monoclinic Al3PAsSb (010) [No. 8], 4.1 Å thin film by r²SCAN => ionization energy 5.80 eV